GGA-PBEsol gives rhombohedral Lu₆O₁₂Ta (R3̄) a DOS within ~0.4 eV of EF of 0.485 states/eV per atom.

PET-OMAD-S (machine-learned potential) predicts that rhombohedral Al₄C₃ (+2.4% shear strain between [1-100] and [11-20]) has an elastic strain energy of 1.841 meV per atom and a σ_shear of 2.155 GPa.

GGA-PBEsol gives Ga5Al3As8 (R3m) a calculated band gap Eg of 0.70 eV.

r²SCAN gives orthorhombic CoSiTi (Pnma) (+2% uniaxial strain along [100]) (remark: doubtful: two programs disagree under PBEsol) an Im(ñ) at 589 nm of 3.313.

r²SCAN gives tetragonal AsLiNa₂Se₄ (I4̄) a strong-absorption onset (α = 10 μm⁻¹) of 2.501 eV, an optical reflectivity at a wavelength of 589 nm of 21.98 %, a 589 nm refractive index of 2.761, an Im(ñ) at 589 nm of 0.099, a 193 nm refractive index of 1.850 and an Im(ñ) at 193 nm of 1.421.

r²SCAN predicts that cubic Ni₇O₁₂Sc (Im3̄) has a mean atomic volume of 8.9 Å3/atom.

HSE06+D3 gives monoclinic C₁₂H₁₂Te₄ (C2/m) (at 4.5 GPa) a mean atomic volume of 11.1 Å3/atom.

PET-OMat-S (machine-learned potential) predicts that Cu2NiSn (P4/nmm) has a G_Hill of 32.65 GPa, a VRH Young's modulus of 90.22 GPa, a second-order elastic constant C11 of 171.7 GPa, a second-order elastic constant C12 of 86.76 GPa, a second-order elastic constant C13 of 121.2 GPa and a second-order elastic constant C33 of 139.9 GPa.

PET-MAD-S 1.6 (machine-learned potential) predicts that tetragonal HfInRuSc (P4mm) (remark: doubtful: it relaxed to a cell whose proportions differ from the given one's by over 8%) has a formation energy of -0.59 eV per atom.

vdW-DF3-opt1 gives NiSe2 (P-3m1) a DOS within ~0.2 eV of EF of 0.474 states/eV per atom and a mean carrier speed at the Fermi energy of 5.193 10⁵ m/s.

r²SCAN predicts that rhombohedral AuF₆Rb (R3̄m) (remark: doubtful) has a CBM effective mass of 3.05 m_e.

r²SCAN gives orthorhombic Co₂FeTi₂ (Immm) (remark: doubtful) a DOS within ~0.2 eV of EF of 0.958 states/eV per atom, a spin polarization ratio near the Fermi energy of -17.97 % and a highest spin magnetic moment among all atomic sites of 2.568 μ_B.

PET-MAD-S 1.6+D3(BJ) (machine-learned potential) predicts that rhombohedral Cl₃Si (R3̄) (-2.4% biaxial strain in the (0001) plane, other dimensions held) has an elastic strain energy of 2.350 meV per atom and a mean in-plane stress σ∥ (positive = tensile) of -0.612 GPa.

GGA-PBEsol predicts that monoclinic IrO₄Sr₂ (P2/m) has a magnetization M of 0.14 Bohr magnetons per atom. As measured, IrO4Sr2 (I41/acd) has a saturation moment per atom of 0.0071 μB (polycrystal, 5 K, weak ferromagnet, moment at 70 kOe, vibrating sample magnetometer).

HSE gives rhombohedral Ca₅Ni₂S₁₂Sr₃ (R32) (-2.4% biaxial strain in the (11-20) plane) a calculated band gap Eg of 0.92 eV.

OFR2 gives tetragonal Au₂CuPbTe₄ (I4̄2m) a mean atomic volume of 30.4 Å3/atom.

r2SCAN+rVV10 gives monoclinic C₁₄H₈N₂ (P2₁) (at 3 GPa) (remark: doubtful: this method may have relaxed the cell to another structure than the given one) a CBM effective mass of 2.01 m_e.

GGA-PBEsol gives RbTlZn2Sb2 (P-3m1) a lattice parameter a of 4.511 angstrom, a lattice parameter c of 10.31 angstrom, a density of 6.072 g/cc and an average nearest-neighbor distance of 2.945 angstrom.

r²SCAN gives tetragonal CIn₂S (I4̄2d) (+4.5% uniaxial strain along [110]) a hole effective mass mh* harmonically averaged over directions of 0.201 m_e, a median energy of optical transitions of 4.866 eV, an elastic strain energy of 12.14 meV per atom and an axial stress under uniaxial loading (tensile positive) of 4.129 GPa.

DFT-LDA predicts that cubic NbPt₇ (Fm3̄m) (remark: doubtful: it includes the strain energy of another functional's geometry) has a formation energy of -0.30 eV per atom.

r²SCAN gives trigonal As₄Ca₃Cu₂Mg₂ (P3̄m1) a hole effective mass mh* harmonically averaged over directions of 0.163 m_e and a median energy of optical transitions of 3.665 eV.

r²SCAN gives cubic IrNbPb (F4̄3m) a Poisson's ratio from the Hill-averaged bulk and shear moduli of 0.343, a polycrystalline longitudinal sound velocity of 4.384 km/s, an isotropic aggregate VS of 2.141 km/s and a Debye characteristic temperature from elastic data of 260.7 K.

DFT-LDA predicts that orthorhombic MgPb₂S₄Sn (Pmm2) (remark: doubtful: it includes the strain energy of another functional's geometry) has a formation energy of -0.77 eV per atom.

HSEsol gives monoclinic C₂H₈MgN₂O₄S₂ (P2₁/c) a calculated band gap Eg of 5.42 eV.